{"compound": "triclinic Ca3Bi3As2PSe2S", "space_group": "P1", "method": "AM05", "remark": "doubtful: it includes the strain energy of another functional's geometry", "E_mix (ref. Ca3Bi3As2PS3 and Ca3Bi3As2PSe3, both Cm) [meV atom⁻¹]": 2.706}